| compound | symmetry | functional | remark | highest-frequency Γ mode without LO–TO splitting [cm⁻¹] |
|---|---|---|---|---|
| rhombohedral LiThNSe | R-3m | HSE | without LO-TO splitting | 578 |